First-principles data

Compound & Space group & Case & Functional & Remark & Result \\
\hline
antipolar o-ZrO$_{2}$ (Pbca) with 6.25% Y cation substitution compensated by 1.56% vacancies on the O sublattice & - & clamped to the polar phase's (001) plane at +3% biaxial strain, in its own lowest orientation, one quasi-random Zr30Y2O63 cell & r2SCAN+rVV10 & not checked against measurements & shortest cell edge in the pseudocubic setting 4.927 Å; intermediate pseudocubic lattice parameter 5.229 Å; pseudocubic long-axis length 5.439 Å \\
non-crystalline InGaZnO$_{4}$ with 6.9 surface OH per nm² & - & reaction O-H* + Ta(NtBu)(NEt2)3 → O-Ta(NtBu)(NEt2)2* + HNEt2 (first ligand exchange), 1.16 nm² cell & transition-state theory on r2SCAN+rVV10 & this method missed its lab check on barriers; crowded by its periodic images; one patch of a glass that a learned potential made & log k (base 10, s⁻¹) referenced to the adsorbed state, T = 100 °C 10.4; log k (base 10, s⁻¹) referenced to the adsorbed state, T = 200 °C 10.7; log k (base 10, s⁻¹) referenced to the adsorbed state, T = 300 °C 10.8; log k (base 10, s⁻¹) referenced to the adsorbed state, T = 400 °C 11.0 \\
Ta & Im-3m & Rh on Ta's site & RPBE & the same calculation in PBEsol missed its lab check & relaxation volume -5.3 Å^3; strain derivative of the formation energy under tensile biaxial strain in the (110) plane 61 meV/%; strain derivative of the defect formation energy under uniaxial tension along [100] 15 meV/% \\
amorphous gallium zinc oxide (Ga:Zn = 5:1 in atomic ratio) with interstitial hydrogen & - & charge +1, as a hydroxyl whose O is bonded to Ga at 1.84 Å, Ga at 1.95 Å, with the next O 1.92 Å from H & DFT (r2SCAN) & a learned potential made the glass; this method's wavenumbers just missed their lab check & harmonic O-H stretching frequency 3517 cm^-1; d_O-H 0.977 Å; Bader charge on H 0.62 e \\
Si(100)-(2×1), with one H on each dimer atom & - & etch step Cl(g) → Cl (on its neighbour Si), with none of the surface's bonds parted (the first reaction of Cl• near the Si-Si back bond of (*Si)2SiCl2; once the site has reacted with 1 HCl), 1.18 nm² cell & HSE06-D3(BJ)//r2SCAN+rVV10 & this method missed its lab check on barriers; a barrierless path may exist; a structure isn't fully relaxed; another bond may react more easily; its electronic state is in doubt; semilocal DFT tends to lower or remove radicals' barriers; the etchant has already bound at the start; the saddle covers only part of the step; the saddle may be that of another motion & reverse activation barrier, E$_{a}$,rev 0.31 eV \\
zinc-blende SiC & - & As$_{\mathrm{i}}$ defect, with the pure elements as reservoirs & rev-vdW-DF2 with HSE06 band edges & a lower state may be missing; the guest may have taken a host atom's site; not checked against measurements & formation energy ΔE$_{f}$ with the Fermi level at the center of the bandgap 8.72 eV; thermodynamically stable charge state at E$_{F}$ = E$_{VBM}$ + E$_{g}$/2 2 e \\
amorphous indium-gallium oxide (1:5 In:Ga) & - & Ga atom (neighbours O at 1.89, 1.90, 1.93 and 2.20 Å; H at 1.55 Å; nearest metal Ga at 2.69 Å; 1.55 Å from the defect) at an O vacancy holding one H (charge -1; as H on metal; the missing O was bonded to 3 Ga; nearest metals Ga at 2.1 Å, Ga at 2.2 Å, Ga at 2.3 Å, Ga at 3.1 Å and Ga at 3.7 Å) & HSE06 ΔSCF on r2SCAN geometries & not checked against measurements; a learned potential made the glass; metals trap two of the electrons, and in HSE06 such forms are almost never as stable as charge +1; includes a lasting rearrangement of the glass; without the cell's charged background, about 0.2 eV higher per unit of positive charge & Ga 2p chemical shift in binding energy, referenced to the average of all Ga sites in the defect-free film -0.18 eV \\
(111) surface of copper with one adatom & - & reaction Cu(hfac)(PMe3)* → Cu(hfac)(PMe3)(g) at the added Cu atom (originally bonded to 3 Cu), 1.37 nm² cell & rev-vdW-DF2//r2SCAN+rVV10 & not checked against measurements; a state may be metastable & desorption energy of the etching product 1.58 eV \\
amorphous In-Ga-Zn oxide (In:Ga:Zn = 4:2:3) & - & O atom (neighbours Zn at 2.09 Å (which has 4 O), In at 2.16 Å (5 O), In at 2.17 Å (6 O), In at 2.22 Å (5 O); 2.58 Å from the defect) at an O vacancy holding one H (charge +1; as H on metal; the missing O was bonded to 3 In and 1 Zn; nearest metals In at 2.1 Å, In at 2.3 Å, Zn at 2.4 Å, In at 2.7 Å and Zn at 3.1 Å) & DFT (r2SCAN) & such values missed their lab check; a learned potential made the glass & oxygen-17 quadrupolar coupling C_Q -2.42 MHz; EFG asymmetry parameter η 0.71 \\
wurtzite GaN containing 8.33 at.% gadolinium relative to total cations & - & (0001) film at -2% biaxial strain, one quasi-random Ga44Gd4N48 cell & r2SCAN+rVV10 & this method missed its lab check & high-frequency dielectric constant perpendicular to the c axis 5.53; high-frequency dielectric constant parallel to the c axis 5.82 \\
TiN & Fm$\bar{3}$m & Ru$_{\mathrm{i}}$ defect & PBEsol on r2SCAN geometries & not checked against measurements & Ru defect formation energy (reference: elemental bulk Ru) 9.65 eV \\
single Zn_Ir defect on a site 2.2 Å under the stepped (211) surface of Ir & - & - & RPBE on rescaled rev-vdW-DF2 geometries & the same calculation in rev-vdW-DF2 missed its lab check on pure metals & energy to replace one iridium atom with zinc using the elemental solids as reservoirs -0.39 eV; solute segregation energy (zero at the corresponding site 4.6 Å deep, negative where this site is more stable) -0.49 eV \\
CHCCH* → CHCC* + H* on Mo(321) & - & - & harmonic transition-state theory on optB88-vdW//rev-vdW-DF2 & the same calculation in rev-vdW-DF2 missed its lab check on barriers & log10 of the forward rate constant in s⁻¹ at 200 °C 7.3; log10 of the forward rate constant in s⁻¹ at 300 °C 8.4; log10 of the forward rate constant in s⁻¹ at 400 °C 9.2; log10(k$_{rev}$/s⁻¹) at 300 °C, per site at unit coverages 2.8 \\
gaseous Mo(C4H6)⁺ & - & cation of: (butadiene)molybdenum & ωB97M-V//ωB97X-D3(BJ) & - & ground-state multiplicity 4 \\
C & Fd$\bar{3}$m & Al$_{\mathrm{C}}$ defect, charge 0, spin 1/2, about C3v symmetry, nucleus: C with 4 C at 1.50 to 1.56 Å, 1.5 Å from the atom with the most spin, mean of 3 alike & PBEsol on HSE06 geometries & - & isotropic HFCC for ¹³C -6.11 MHz; anisotropic ¹³C HFC A$_{aniso}$ (A∥ = A$_{iso}$ + 2A_aniso) 2.80 MHz; Voronoi spin population of the atom 0.017 electrons \\
the gas-phase dissociative ionization e⁻ + GeH2F2 → GeH2F⁺ + F + 2 e⁻ & - & - & r2SCAN-D4//ωB97X-D3(BJ) & not checked against measurements & thermodynamic energy threshold E$_{thr}$ at 0 K 13.83 eV \\